Ir substituting for Se in beta-InSe [P63/mmc] (1 in 16) was studied in r2SCAN+D3(BJ)-ATM (remark: doubtful: the moment doesn't fit the electron count, so bands are partly filled on this k-mesh), where its net spin moment of the cell equals 0.857 μB and its largest spin moment on one atom equals 0.284 μB.

Within rev-vdW-DF2, TiSnPtS₄Se₂ [Cm, No. 8] (remark: doubtful) is found to have a mean electron effective mass of 1.18 m_e.

MnFe₂PdNi₂ [P4/mmm, No. 123] was studied in GGA-PBEsol, where its volume equals 11.9 Å³/atom.

RbAlSe₂ [Ama2, No. 40] was studied in HSE, where its density equals 3.068 g/cm³, its mean distance to the nearest neighbour equals 2.665 Å, its lattice constant a equals 6.093 Å, its lattice constant b equals 12.91 Å, its lattice constant c equals 7.442 Å and its mean distance from Se to its 2 nearest neighbours equals 2.388 Å.